polar orthorhombic (Pca21) Hf0.5Zr0.5O2 with Si on 6.25% of the cation sites, clamped to the polar phase's (001) plane at -2% biaxial strain, in its own lowest orientation, one quasi-random Hf15Zr15Si2O64 cell; DFT-PBEsol (remark: not checked against measurements); shortest edge of the pseudocubic cell: 4.918 Å; middle edge of the pseudocubic cell: 5.091 Å; longest edge of the pseudocubic cell: 5.177 Å
t-phase ZrO₂ (space group P42/nmc), coherent with the (011) plane of the polar phase at -1% biaxial strain, in its own most stable orientation; DFT (LDA) (remark: not checked against measurements); shortest edge of the pseudocubic cell: 5.015 Å; middle edge of the pseudocubic cell: 5.015 Å; longest edge of the pseudocubic cell: 5.161 Å
monoclinic (P21/c) HfO2 with Zr on 25% of the cation sites, stress-free, one quasi-random Hf24Zr8O64 cell; DFT-PBEsol; shortest edge of the pseudocubic cell: 5.107 Å; middle edge of the pseudocubic cell: 5.182 Å; longest edge of the pseudocubic cell: 5.280 Å
polar orthorhombic (Pca21) HfO2 with Al on 6.25% of the cation sites and compensating vacancies on 1.56% of the O sites, clamped to the polar phase's (111) plane at -2% biaxial strain, in its own lowest orientation, one quasi-random Hf30Al2O63 cell; DFT (r2SCAN) (remark: not checked against measurements; the best-oriented polar phase is strongly distorted); shortest edge of the pseudocubic cell: 5.010 Å; middle edge of the pseudocubic cell: 5.034 Å; longest edge of the pseudocubic cell: 5.227 Å
Y:HfO₂, tetragonal P42/nmc, 6.25% cation-site substitution with 1.56% compensating and 1.56% additional uncompensated O-site vacancies, unstressed, disorder represented by a single Hf₃₀Y₂O₆₂ quasirandom cell; hybrid DFT (HSE06) (remark: not checked against measurements; the tetragonal cell is distorted, and is tetragonal only on average); shortest edge of the pseudocubic cell: 5.085 Å; middle edge of the pseudocubic cell: 5.100 Å; longest edge of the pseudocubic cell: 5.170 Å
scandium- and niobium-codoped HfO₂, space group Pbcn (No. 60), cation-site fractions 12.5% Sc and 12.5% Nb, unstressed, disorder represented by a single Hf₂₄Sc₄Nb₄O₆₄ quasirandom cell; r2SCAN+rVV10 (remark: not checked against measurements); shortest edge of the pseudocubic cell: 4.873 Å; middle edge of the pseudocubic cell: 5.184 Å; longest edge of the pseudocubic cell: 5.706 Å
scandium and niobium co-doped HfO₂, antipolar orthorhombic phase (Pbca), at 3.12% and 3.12% of cation sites, respectively, unstressed, disorder represented by a single Hf₃₀ScNbO₆₄ quasirandom cell; r2SCAN+rVV10 (remark: not checked against measurements); shortest edge of the pseudocubic cell: 4.986 Å; middle edge of the pseudocubic cell: 5.044 Å; longest edge of the pseudocubic cell: 5.214 Å
monoclinic (P21/c) HfO2 with Sr on 9.38% of the cation sites and compensating vacancies on 4.69% of the O sites, stress-free, one quasi-random Hf29Sr3O61 cell; DFT (r2SCAN) (remark: not checked against measurements); shortest edge of the pseudocubic cell: 5.172 Å; middle edge of the pseudocubic cell: 5.195 Å; longest edge of the pseudocubic cell: 5.342 Å
monoclinic ZrO₂ (P21/c) alloyed with In and Ta at 6.25% and 6.25% of the metal sites, respectively, unstressed, disorder represented by a single Zr₂₈In₂Ta₂O₆₄ quasirandom cell; DFT (r2SCAN) (remark: not checked against measurements); shortest edge of the pseudocubic cell: 5.146 Å; middle edge of the pseudocubic cell: 5.215 Å; longest edge of the pseudocubic cell: 5.327 Å
ZrO₂:Sc (Pca2₁, 6.25% cation-site substitution, 1.56% of O sites vacant for charge balance), +3% biaxial strain relative to the polar phase's (001) plane, lowest-energy orientation for this phase, one Zr₃₀Sc₂O₆₃ SQS cell; DFT (r2SCAN) (remark: not checked against measurements); shortest edge of the pseudocubic cell: 4.989 Å; middle edge of the pseudocubic cell: 5.223 Å; longest edge of the pseudocubic cell: 5.434 Å
Ge-doped tetragonal ZrO₂ (P42/nmc) with 6.25% of the cation sites substituted, +1% biaxial strain relative to the polar phase's (001) plane, lowest-energy orientation for this phase, one Zr₃₀Ge₂O₆₄ SQS cell; DFT (r2SCAN) (remark: not checked against measurements; the tetragonal cell is distorted, and is tetragonal only on average); shortest edge of the pseudocubic cell: 5.067 Å; middle edge of the pseudocubic cell: 5.104 Å; longest edge of the pseudocubic cell: 5.372 Å
Ce-doped antipolar orthorhombic Pbca Hf₀.₅Zr₀.₅O₂ with 6.25% of the cation sites occupied by Ce, -1% biaxial strain relative to the polar phase's (111) plane, lowest-energy orientation for this phase, one Hf₁₅Zr₁₅Ce₂O₆₄ SQS cell; DFT (r2SCAN) (remark: not checked against measurements); shortest edge of the pseudocubic cell: 5.047 Å; middle edge of the pseudocubic cell: 5.087 Å; longest edge of the pseudocubic cell: 5.250 Å
gadolinium and scandium co-doped monoclinic HfO₂ (P21/c) on 6.25% and 6.25% of cation sites respectively, with 3.12% of O sites vacant for charge compensation, unstressed, disorder represented by a single Hf₂₈Gd₂Sc₂O₆₂ quasirandom cell; hybrid DFT (HSE06) (remark: not checked against measurements); shortest edge of the pseudocubic cell: 5.164 Å; middle edge of the pseudocubic cell: 5.184 Å; longest edge of the pseudocubic cell: 5.309 Å
t-ZrO₂ (space group P42/nmc) with 12.5% Si placed in adjacent cation planes in turn, the planes perpendicular to b of the polar phase, Zr₂₈Si₄O₆₄ supercell, cell shape and volume relaxed to zero stress; DFT-PBEsol (remark: not checked against measurements); shortest edge of the pseudocubic cell: 4.985 Å; middle edge of the pseudocubic cell: 5.086 Å; longest edge of the pseudocubic cell: 5.098 Å
oxygen-deficient antipolar Pbca Hf₀.₅Zr₀.₅O₂ with cation fractions of 6.25% Ga and 6.25% Sc compensated by vacancies at 3.12% of the oxygen positions, unstressed, disorder represented by a single Hf₁₄Zr₁₄Ga₂Sc₂O₆₂ quasirandom cell; r2SCAN+rVV10 (remark: not checked against measurements); shortest edge of the pseudocubic cell: 5.014 Å; middle edge of the pseudocubic cell: 5.055 Å; longest edge of the pseudocubic cell: 5.205 Å
monoclinic (P21/c) ZrO2 with Er on 6.25% of the cation sites and compensating vacancies on 1.56% of the O sites, clamped to the polar phase's (001) plane at +2% biaxial strain, in its own lowest orientation, one quasi-random Zr30Er2O63 cell; r2SCAN+rVV10 (remark: not checked against measurements); shortest edge of the pseudocubic cell: 5.177 Å; middle edge of the pseudocubic cell: 5.179 Å; longest edge of the pseudocubic cell: 5.385 Å
Te-doped antipolar orthorhombic Pbca Hf₀.₅Zr₀.₅O₂ with 3.12% of the cation sites occupied by Te, unstressed, disorder represented by a single Zr₁₆Hf₁₅TeO₆₄ quasirandom cell; r2SCAN+rVV10 (remark: not checked against measurements); shortest edge of the pseudocubic cell: 5.022 Å; middle edge of the pseudocubic cell: 5.076 Å; longest edge of the pseudocubic cell: 5.249 Å
antipolar Pbca phase of ZrO₂ with La substituted on 6.25% of the cation sites and 1.56% of the O sites vacant for charge compensation, unstressed, disorder represented by a single Zr₃₀La₂O₆₃ quasirandom cell; DFT-PBEsol (remark: not checked against measurements); shortest edge of the pseudocubic cell: 5.052 Å; middle edge of the pseudocubic cell: 5.116 Å; longest edge of the pseudocubic cell: 5.274 Å
gadolinium and tantalum co-doped Hf₀.₅Zr₀.₅O₂, antipolar orthorhombic phase (Pbca), at 6.25% and 6.25% of cation sites, respectively, unstressed, disorder represented by a single Hf₁₄Zr₁₄Gd₂Ta₂O₆₄ quasirandom cell; DFT-PBEsol (remark: not checked against measurements); shortest edge of the pseudocubic cell: 5.023 Å; middle edge of the pseudocubic cell: 5.074 Å; longest edge of the pseudocubic cell: 5.240 Å
monoclinic (P21/c) Hf₀.₅Zr₀.₅O₂ with V on 12.5% of cation sites and N on 6.25% of anion sites, unstressed, disorder represented by a single Hf₁₄Zr₁₄V₄O₆₀N₄ quasirandom cell; hybrid DFT (HSE06) (remark: not checked against measurements); shortest edge of the pseudocubic cell: 5.114 Å; middle edge of the pseudocubic cell: 5.128 Å; longest edge of the pseudocubic cell: 5.343 Å
P42/nmc-phase ZrO₂ whose cation sites are 6.25% Cr and whose O sites are 1.56% vacant, the vacancies compensating the dopant, unstressed, disorder represented by a single Zr₃₀Cr₂O₆₃ quasirandom cell; DFT (LDA) (remark: not checked against measurements); shortest edge of the pseudocubic cell: 5.027 Å; middle edge of the pseudocubic cell: 5.028 Å; longest edge of the pseudocubic cell: 5.104 Å
monoclinic Hf₀.₅Zr₀.₅O₂ (P21/c) alloyed with Ba and Ta at 6.25% and 12.5% of the metal sites, respectively, unstressed, disorder represented by a single Hf₁₃Zr₁₃Ta₄Ba₂O₆₄ quasirandom cell; r2SCAN+rVV10 (remark: not checked against measurements; the monoclinic phase is strongly distorted); shortest edge of the pseudocubic cell: 5.148 Å; middle edge of the pseudocubic cell: 5.195 Å; longest edge of the pseudocubic cell: 5.424 Å
P42/nmc-phase Hf₀.₅Zr₀.₅O₂ whose cation sites are 12.5% Ga and whose O sites are 3.12% vacant, the vacancies compensating the dopant, -2% biaxial strain relative to the polar phase's (001) plane, lowest-energy orientation for this phase, one Hf₁₄Zr₁₄Ga₄O₆₂ SQS cell; DFT-PBEsol (remark: not checked against measurements; the tetragonal cell is distorted, and is tetragonal only on average); shortest edge of the pseudocubic cell: 4.913 Å; middle edge of the pseudocubic cell: 5.111 Å; longest edge of the pseudocubic cell: 5.139 Å
antipolar orthorhombic (Pbca) HfO2 with Al on 3.12% of the cation sites and Nb on 3.12% of the cation sites, stress-free, one quasi-random Hf30AlNbO64 cell; DFT (LDA) (remark: not checked against measurements); shortest edge of the pseudocubic cell: 4.937 Å; middle edge of the pseudocubic cell: 4.989 Å; longest edge of the pseudocubic cell: 5.159 Å